Computed values

Q: What does r2SCAN give for CoCu3Al2 (No. 65)?
A: The density of states N(E) averaged over approximately E_F ± 0.2 eV is 0.588 states/eV per atom.

Task: estimate the r2SCAN-L result for LiAgO (No. 65).
Answer: V/N 12.2 A^3/atom

Task: estimate the HSE06 result for Rb3AuCl2 (No. 139).
Answer: theoretical density 3.659 g/cm^3, mean NN distance 3.335 Å, cell parameter a 4.823 Å, c 20.45 Å and average distance from the Cl site to its 6 nearest neighbors 3.394 Å

Task: estimate the r2SCAN result for Ga2AlB2Sb5 (No. 160).
Answer: theoretical density 5.386 g/cm^3, mean NN distance 2.446 Å, cell parameter a 4.096 Å, c 50.73 Å and average first-shell bond length around the Sb site 2.513 Å

Task: estimate the MACE-MPA-0 (machine-learned potential) result for AuPdCuSn (No. 119).
Answer: C44 26.18 GPa, Poisson's ratio (Hill) 0.418, speed of sound (longitudinal, polycrystalline) 3.360 km s⁻¹, v_t (polycrystal) 1.263 km s⁻¹ and Debye characteristic temperature from elastic data 166.9 K

Q: What does SCAN+rVV10 give for Pb3SnSe3Te (No. 160) (remark: doubtful: it includes the strain energy of another functional's geometry)?
A: The E_f is -0.46 eV/atom.

Q: What does PBEsol give for Cd4Hg2SSe5 (No. 156) (remark: doubtful: two programs disagree under PBEsol)?
A: The isotropic average of the lattice thermal conductivity tensor at 300 K is 1.491 W/mK, the κ_lat ⊥ c at 300 K is 1.744 W/mK, the c-axis lattice thermal conductivity at 300 K is 0.985 W/mK and the mean phonon thermal conductivity κ_ph at 300 K, excluding phonon-isotope scattering is 1.507 W/mK.

Q: What does r2SCAN give for YNiSiN (P4/nmm) (on the lattice of LaNiSiN)?
A: The basal-plane ρ_e-ph at 300 K is 31.64 uOhm cm, the phonon-limited resistivity along the c axis at 300 K is 81.31 uOhm cm, the EPC constant λ is 0.490 and the electronic MFP λ_e (T = 300 K) is 4.369 nm.

Task: estimate the r2SCAN result for NbPt2Se3Te3 (No. 156).
Answer: density of states N(E) averaged over approximately E_F ± 0.2 eV 0.370 states/eV per atom

Q: What does r2SCAN give for CoAl4 (R-3m)?
A: The V/N is 14.4 A^3/atom.

Task: estimate the r2SCAN result for PtAu2Zn (No. 119).
Answer: density of states N(E) averaged over approximately E_F ± 0.2 eV 0.231 states/eV per atom, mean carrier speed at the Fermi energy 11.21 10⁵ m/s, free-carrier plasma energy averaged over all directions 6.976 eV, unscreened plasma energy in the basal plane 6.122 eV, intraband plasma energy for polarisation parallel to the c axis 8.427 eV and bulk resistivity × MFP, directional mean 11.54 10⁻¹⁶ Ω m²

Q: What does r2SCAN give for YCuAs (P63/mmc)?
A: The intrinsic resistivity at 300 K is 38.4 uOhm cm.

Q: What does PBEsol give for MgPb2SnTe4 (No. 10)?
A: The minimum optical phonon frequency ω_min at the Γ point (imaginary modes negative) is 29.49 cm-1.

Q: What does LDA give for Cs2SeN2 (R-3m)?
A: The hole effective mass m_h* harmonically averaged over directions is 1.219 m_e, the Hill shear modulus is 10.46 GPa, the E_Hill is 26.79 GPa, the C11 is 34.23 GPa and the C12 is 15.47 GPa.

Q: What does PBEsol+SOC give for rock-salt indium monoselenide (No. 225) (+0.75% isotropic strain within the (001) plane)?
A: The density of states N(E) averaged over approximately E_F ± 0.2 eV is 0.487 states/eV per atom and the mean carrier speed at the Fermi energy is 8.641 10⁵ m/s.

Task: estimate the PBEsol result for Mg2HgZn5Se8 (No. 156).
Answer: electron effective mass 0.09 m_e